r²SCAN with HSE06 band edges run on V3Si on InAlAs2(001) (remark: this method failed a lab check: a barrier's change between two contacts on one III–V crystal; this method failed a lab check: a barrier's change between two nitrides or other such compounds on Si or Ge) finished: n-SBH = 0.677 eV, p-SBH = 0.683 eV
r²SCAN with HSE06 band edges run on Au on BP(110) (remark: this method failed a lab check: a barrier's change between two contacts on one III–V crystal; this method failed a lab check: a barrier's change between two nitrides or other such compounds on Si or Ge) finished: n-SBH = 1.14 eV, p-SBH = 0.803 eV; vs experimental value: Au on BP: Schottky barrier for holes = 0.87 eV (300 K, p-type, atomically clean surface, photoresponse)
r²SCAN+rVV10 with HSE06 band edges run on film of Pnma Cr3C2(001) on Fd-3m C(110), fit 2 (remark: this method failed a lab check: a barrier's change between two metals on one substrate) finished: n-SBH = 4.29 eV, p-SBH = 1.01 eV
r²SCAN+rVV10 with HSE06 band edges run on film of P-3m1 ZrTe2(0001) on P63/mmc BN(0001) (remark: this method failed a lab check: a barrier's change between two metals on one substrate) finished: n-SBH = 3.62 eV, p-SBH = 1.90 eV
r²SCAN+rVV10 with HSE06 band edges run on Al(111)/MoTe2 monolayer junction (remark: this method failed a lab check: a barrier's change between two contacts, against spectra) finished: n-SBH = 0.448 eV, p-SBH = 0.928 eV
r²SCAN+rVV10 with HSE06 band edges run on film of Pm-3m Ti3AlN(100) on P4mm BaTiO3(100) (remark: this method failed a lab check: a barrier's change between two metals on one substrate) finished: n-SBH = 0.357 eV, p-SBH = 2.93 eV
r²SCAN+rVV10 with HSE06 band edges run on film of Fm-3m LaS(100) on Fm-3m CaSe(100) (remark: this method failed a lab check: a barrier's change between two metals on one substrate) finished: n-SBH = 0.451 eV, p-SBH = 2.40 eV
r²SCAN with HSE06 band edges run on C49-TiSi2 on InP(110) (remark: this method failed a lab check: a barrier's change between two contacts on one III–V crystal; this method failed a lab check: a barrier's change between two nitrides or other such compounds on Si or Ge) finished: n-SBH = 0.425 eV, p-SBH = 0.911 eV
r²SCAN with HSE06 band edges run on interface between Sr and SiGe(110) finished: n-SBH = 0.674 eV, p-SBH = 0.360 eV
r²SCAN+rVV10 with HSE06 band edges run on film of I4/mmm ZrAl3(001) on Ia-3 In2O3(110) (remark: this method failed a lab check: a barrier's change between two metals on one substrate) finished: n-SBH = -0.601 eV, p-SBH = 3.20 eV
r²SCAN+rVV10 with HSE06 band edges run on film of P63/mmc Ru(10-11) on Pmc21 ScAlN2(110) [wurtzite (10-10)] (remark: this method failed a lab check: a barrier's change between two metals on one substrate) finished: n-SBH = 2.16 eV, p-SBH = 2.05 eV
r²SCAN+rVV10 with HSE06 band edges run on film of P6/mmm TaB2(0001) on P63mc AlN(0001)B, fit 2 (remark: this method failed a lab check: a barrier's change between two metals on one substrate) finished: n-SBH = 2.93 eV, p-SBH = 2.71 eV
r²SCAN+rVV10 with HSE06 band edges run on film of I4/mcm Zr2Si(001) on Fm-3m KBr(100) (remark: this method failed a lab check: a barrier's change between two metals on one substrate) finished: n-SBH = 0.242 eV, p-SBH = 5.27 eV
r²SCAN+rVV10 with HSE06 band edges run on film of P63mc Ru7B3(0001) on Fm-3m Rb2SnCl6(111) (remark: this method failed a lab check: a barrier's change between two metals on one substrate) finished: n-SBH = 0.979 eV, p-SBH = 2.80 eV
r²SCAN+rVV10 with HSE06 band edges run on film of Im-3m Mo(100) on Pmc21 AlGaN2(010) [wurtzite (10-10)] (remark: this method failed a lab check: a barrier's change between two metals on one substrate) finished: n-SBH = 1.55 eV, p-SBH = 2.84 eV
r²SCAN+rVV10 with HSE06 band edges run on film of I4/mmm In(001) on P21/c Ag2SiS3(001) (remark: this method failed a lab check: a barrier's change between two metals on one substrate) finished: n-SBH = 1.10 eV, p-SBH = 1.41 eV
r²SCAN+rVV10 with HSE06 band edges run on Fd-3m LaRu2(100) on Fm-3m CaO(100) (remark: this method failed a lab check: a barrier's change between two metals on one substrate) finished: n-SBH = 1.88 eV, p-SBH = 3.43 eV
r²SCAN+rVV10 with HSE06 band edges run on film of P63/mmc Ti(0001) on R-3c InF3(0001) (remark: this method failed a lab check: a barrier's change between two metals on one substrate) finished: n-SBH = 1.41 eV, p-SBH = 5.03 eV
r²SCAN+rVV10 with HSE06 band edges run on film of Cmcm ZrGe2(010) on Fm-3m LiBr(100) (remark: this method failed a lab check: a barrier's change between two metals on one substrate) finished: n-SBH = 2.24 eV, p-SBH = 3.89 eV
r²SCAN+rVV10 with HSE06 band edges run on P6/mmm ThIr5(0001) on F-43m AlSb(111)A, fit 2 (remark: this method failed a lab check: a barrier's change between two metals on one substrate) finished: n-SBH = 0.748 eV, p-SBH = 0.806 eV
r²SCAN+rVV10 with HSE06 band edges run on film of I4/mmm HfH2(112) on F-43m ZnS(110), fit 2 (remark: this method failed a lab check: a barrier's change between two metals on one substrate) finished: n-SBH = 1.39 eV, p-SBH = 2.01 eV
r²SCAN+rVV10 with HSE06 band edges run on film of C2/m TiO(20-1) on Pm-3m SrTiO3(100) (remark: this method failed a lab check: a barrier's change between two metals on one substrate) finished: n-SBH = 0.0931 eV, p-SBH = 3.24 eV
r²SCAN with HSE06 band edges run on interface between Ag and Cd2SeTe(001) (remark: this method failed a lab check: a barrier's change between two contacts on one III–V crystal; this method failed a lab check: a barrier's change between two nitrides or other such compounds on Si or Ge) finished: n-SBH = 0.0863 eV, p-SBH = 1.01 eV
r²SCAN+rVV10 with HSE06 band edges run on film of Cmcm Y3Ge4(001) on Fm-3m SrF2(111) (remark: this method failed a lab check: a barrier's change between two metals on one substrate) finished: n-SBH = 1.67 eV, p-SBH = 7.40 eV
r²SCAN+rVV10 with HSE06 band edges run on film of P213 PtAl(100) on Fm-3m SrS(100) (remark: this method failed a lab check: a barrier's change between two metals on one substrate) finished: n-SBH = 1.16 eV, p-SBH = 2.25 eV
r²SCAN+rVV10 with HSE06 band edges run on Fm-3m Al(111) on Fm-3m CaF2(111) (remark: this method failed a lab check: a barrier's change between two metals on one substrate) finished: n-SBH = 2.72 eV, p-SBH = 6.77 eV
r²SCAN+rVV10 with HSE06 band edges run on TaS2/BiOI monolayer junction (remark: this method failed a lab check: a barrier's change between two contacts, against spectra) finished: n-SBH = 1.20 eV, p-SBH = 0.851 eV
r²SCAN+rVV10 with HSE06 band edges run on Co(0001)/CaO(001) (rock salt structure) finished: n-SBH = 2.60 eV
r²SCAN+rVV10 with HSE06 band edges run on film of Fd-3m Pd13Te3(100) on Fm-3m NaBr(100) (remark: this method failed a lab check: a barrier's change between two metals on one substrate) finished: n-SBH = 1.80 eV, p-SBH = 3.54 eV
r²SCAN+rVV10 with HSE06 band edges run on film of P-6m2 NbN(10-10) on P63mc BeO(11-20) (remark: this method failed a lab check: a barrier's change between two metals on one substrate) finished: n-SBH = 6.71 eV, p-SBH = 2.89 eV
r²SCAN+rVV10 with HSE06 band edges run on Fm-3m VN(100) on Pnma BaCu2Se2(100) (remark: this method failed a lab check: a barrier's change between two metals on one substrate) finished: n-SBH = 0.752 eV, p-SBH = 0.938 eV
r²SCAN+rVV10 with HSE06 band edges run on film of I4/mmm In(110) on P63mc PbI2(0001) [4H polytype] (remark: this method failed a lab check: a barrier's change between two metals on one substrate) finished: n-SBH = -0.251 eV, p-SBH = 2.45 eV